{"formula": "Ti2SnN", "sg": "P63/mmc", "xc": "DFT (r2SCAN)", "median-to-maximum ratio of the plasma frequencies along the three principal axes": 1, "planar-surface α_s [%]": 42, "daylight transmittance at a film thickness of 10 nm [%]": 25, "plasmonic quality factor −ε_1/ε_2 at 633 nm": 0.00, "R(633 nm) [%]": 52, "absolute reflectance anisotropy between polarizations at 633 nm [points]": 2}
{"formula": "Nb8RhSi2Sb4", "sg": "I-42m", "xc": "DFT (r2SCAN)", "median-to-maximum ratio of the plasma frequencies along the three principal axes": 0.96, "planar-surface α_s [%]": 44, "daylight transmittance at a film thickness of 10 nm [%]": 22, "plasmonic quality factor −ε_1/ε_2 at 633 nm": 0.00, "R(633 nm) [%]": 57, "absolute reflectance anisotropy between polarizations at 633 nm [points]": 1}